DFT results

With rev-vdW-DF2, we obtain for an atomically thin sheet of α-tin(II) selenide (N = 3 layers) an average distance from each atom to its closest neighbor of 2.758 Å, a separation of the outermost nuclei along the surface normal of 14.59 Å and a mean layer spacing of 5.824 Å.
With PBEsol, we obtain for the (0 0 1) face of cubic MnS (manganese monosulfide) [Fm-3m, no. 225] (7.4 Å thin film) (remark: not the ground state) an average distance from each atom to its closest neighbor of 2.473 Å, a slab thickness between the outermost nuclei of 5.343 Å and a minimum nearest-neighbour distance of 2.466 Å.
Calculations on the (11-20) surface of AuAg [R-3m] (4.3 Å film) with PBEsol yield an average distance from each atom to its closest neighbor of 2.800 Å, a slab thickness between the outermost nuclei of 2.796 Å and a minimum nearest-neighbour distance of 2.761 Å.
Calculations on the (1 0 0) face of monoclinic Cu2NI [C2, no. 5] (7.0 Å thin film) with PBEsol yield an average distance from each atom to its closest neighbor of 1.966 Å, a slab thickness between the outermost nuclei of 6.379 Å and a minimum nearest-neighbour distance of 1.775 Å.
With PBE, we obtain for the (0 0 1) face of ferrite (elemental iron) (8.5 Å thin film) an average distance from each atom to its closest neighbor of 2.466 Å, a slab thickness between the outermost nuclei of 7.223 Å and a minimum nearest-neighbour distance of 2.456 Å.
With PBE, we obtain for the (0 1 0) face of alpha-tin(II) sulfide (6.0 Å thin film) an average distance from each atom to its closest neighbor of 2.508 Å, a slab thickness between the outermost nuclei of 3.795 Å and a minimum nearest-neighbour distance of 2.422 Å.
With PBEsol, we obtain for the (1 0 0) face of matlockite PbFCl (6.1 Å thin film) an average distance from each atom to its closest neighbor of 2.581 Å, a slab thickness between the outermost nuclei of 4.340 Å and a minimum nearest-neighbour distance of 2.324 Å.
With PBE+D3(BJ), we obtain for an atomically thin sheet of β-gallium(II) selenide [P63/mmc, no. 194] (N = 3 layers) an average distance from each atom to its closest neighbor of 2.460 Å, a separation of the outermost nuclei along the surface normal of 20.75 Å and a mean layer spacing of 7.971 Å.
With PBE, we obtain for the (11-20) face of rhombohedral In2CO [R3m, no. 160] (5.5 Å thin film) an average distance from each atom to its closest neighbor of 2.140 Å, a slab thickness between the outermost nuclei of 4.224 Å and a minimum nearest-neighbour distance of 2.092 Å.
Calculations on the (0 0 1) face of orthorhombic lithium superoxide (6.6 Å thin film) with PBE yield an average distance from each atom to its closest neighbor of 1.569 Å, a slab thickness between the outermost nuclei of 5.066 Å and a minimum nearest-neighbour distance of 1.326 Å.
Calculations on the (10-10) face of trigonal HfNb2Zr3C3N3 [P31m, no. 157] (4.8 Å thin film) with PBE yield an average distance from each atom to its closest neighbor of 2.080 Å, a slab thickness between the outermost nuclei of 3.134 Å and a minimum nearest-neighbour distance of 1.968 Å.
Calculations on a (10-10) film of GaSb (about 8 Å thick, with As for the outermost Sb) with PBEsol yield an average distance from each atom to its closest neighbor of 2.488 Å, a separation of the outermost nuclei along the surface normal of 5.048 Å and a nearest-neighbor distance between a substituted site and the rest of the film of 2.386 Å.
With PBE+D3(BJ), we obtain for an atomically thin sheet of monoclinic ordered Cd0.5Zn0.5Cl2 [C2/m, no. 12] (1 layer thick) an average distance from each atom to its closest neighbor of 2.515 Å, a separation of the outermost nuclei along the surface normal of 2.885 Å, a lattice constant a of 3.691 Å and a b lattice parameter of 6.450 Å.
Calculations on the (110) surface of beta1-NiZn [P4/mmm] (3.8 Å film) with PBEsol yield an average distance from each atom to its closest neighbor of 2.419 Å, a slab thickness between the outermost nuclei of 2.230 Å and a minimum nearest-neighbour distance of 2.387 Å.
Calculations on the (11-20) face of hexagonal gallium(III) phosphide (9.7 Å thin film) with PBE yield an average distance from each atom to its closest neighbor of 2.354 Å, a slab thickness between the outermost nuclei of 8.105 Å and a minimum nearest-neighbour distance of 2.316 Å.
With PBEsol, we obtain for an atomically thin sheet of HfZrSe2S2 an average distance from each atom to its closest neighbor of 2.580 Å, a separation of the outermost nuclei along the surface normal of 3.236 Å, a lattice constant a of 3.668 Å, a b lattice parameter of 6.343 Å, a mean bond length at the S site for 3-fold coordination of 2.543 Å and a mean bond length at the Se site for 3-fold coordination of 2.664 Å.
Calculations on the (1 0 0) face of tetragonal Pb4SnSe5 [I4/mmm, no. 139] (8.6 Å thin film) with PBEsol yield an average distance from each atom to its closest neighbor of 2.838 Å, a slab thickness between the outermost nuclei of 6.441 Å and a minimum nearest-neighbour distance of 2.787 Å.
With PBE, we obtain for the (1 1 0) face of rock-salt caesium chloride [Fm-3m, no. 225] (17.5 Å thin film) an average distance from each atom to its closest neighbor of 3.459 Å, a slab thickness between the outermost nuclei of 14.80 Å and a minimum nearest-neighbour distance of 3.407 Å.
With PBEsol, we obtain for the (10-10) face of rhombohedral ZrTaC2 [R-3m, no. 166] (3.7 Å thin film) an average distance from each atom to its closest neighbor of 2.123 Å, a slab thickness between the outermost nuclei of 2.422 Å and a minimum nearest-neighbour distance of 2.056 Å.
Calculations on the (0 1 0) face of orthorhombic Ti2HfCN2 [Imm2, no. 44] (8.7 Å thin film) with PBEsol yield an average distance from each atom to its closest neighbor of 2.077 Å, a slab thickness between the outermost nuclei of 6.617 Å and a minimum nearest-neighbour distance of 1.988 Å.
With PBEsol, we obtain for the (0 0 1) face of MnP-type platinum monosilicide (11.8 Å thin film) an average distance from each atom to its closest neighbor of 2.403 Å, a slab thickness between the outermost nuclei of 10.81 Å and a minimum nearest-neighbour distance of 2.365 Å.
With PBEsol, we obtain for the (1 1 0) face of B2 nickel monoaluminide (10.1 Å thin film) an average distance from each atom to its closest neighbor of 2.442 Å, a slab thickness between the outermost nuclei of 8.262 Å and a minimum nearest-neighbour distance of 2.392 Å.
With r2SCAN, we obtain for the (0 1 0) face of monoclinic ordered In0.4Ga0.6As [Cm, no. 8] (6.2 Å thin film) an average distance from each atom to its closest neighbor of 2.483 Å, a slab thickness between the outermost nuclei of 4.777 Å and a minimum nearest-neighbour distance of 2.421 Å.
With PBE, we obtain for the (110) surface of BNbO4 [I41/amd] (4.4 Å film) an average distance from each atom to its closest neighbor of 1.585 Å, a slab thickness between the outermost nuclei of 4.013 Å and a minimum nearest-neighbour distance of 1.477 Å.
Calculations on the (1 0 0) face of orthorhombic LiNO2 [Imm2, no. 44] (9.9 Å thin film) with PBE yield an average distance from each atom to its closest neighbor of 1.447 Å, a slab thickness between the outermost nuclei of 9.427 Å and a minimum nearest-neighbour distance of 1.271 Å.
Calculations on an atomically thin sheet of Janus SnSSe [P3m1, no. 156] (N = 4 layers) with PBE+D3(BJ) yield an average distance from each atom to its closest neighbor of 2.639 Å, a separation of the outermost nuclei along the surface normal of 20.88 Å and a mean layer spacing of 5.933 Å.
Calculations on the (0 1 0) face of orthorhombic TaW2CN2 [Amm2, no. 38] (17.6 Å thin film) with PBE yield an average distance from each atom to its closest neighbor of 2.169 Å, a slab thickness between the outermost nuclei of 15.86 Å and a minimum nearest-neighbour distance of 2.043 Å.
With PBEsol, we obtain for the (100) surface of ZrTiSi2 [Pmn21] (7.4 Å film) an average distance from each atom to its closest neighbor of 2.487 Å, a slab thickness between the outermost nuclei of 5.702 Å and a minimum nearest-neighbour distance of 2.372 Å.
With PBEsol, we obtain for the (010) surface of CoNiSi2 [Pmc21] (11.5 Å film) an average distance from each atom to its closest neighbor of 2.234 Å, a slab thickness between the outermost nuclei of 10.51 Å and a minimum nearest-neighbour distance of 2.189 Å.
Calculations on the (0 0 1) face of rutile hafnium dioxide [P42/mnm, no. 136] (8.0 Å thin film) with r2SCAN yield an average distance from each atom to its closest neighbor of 1.989 Å, a slab thickness between the outermost nuclei of 6.363 Å and a minimum nearest-neighbour distance of 1.938 Å.
Calculations on the (100) surface of LaPd2Sb2 [P4/nmm] (9.3 Å film) with r2SCAN yield an average distance from each atom to its closest neighbor of 2.732 Å, a slab thickness between the outermost nuclei of 7.670 Å and a minimum nearest-neighbour distance of 2.580 Å.
Calculations on the (1 0 0) face of orthorhombic CoNiSi [Pnma, no. 62] (4.9 Å thin film) with PBEsol yield an average distance from each atom to its closest neighbor of 2.269 Å, a slab thickness between the outermost nuclei of 4.017 Å and a minimum nearest-neighbour distance of 2.221 Å.